Computed values

crystal	space group	system	method	mean atomic volume [A^3/atom]
MoWSi$_4$	Cmme	-1% biaxial strain in the (010) plane	optB88-vdW	13.6
Tl$_2$Cr$_3$Se$_6$O$_{18}$	P1	-	PBE+U	16.6
NbBiZn$_2$N$_4$	Pm	+0.75% biaxial strain in the (010) plane	PET-OMAD-S (machine-learned potential)	13.2
zinc-blende SiGe	-	at 4 GPa	Tersoff (force field)	20.4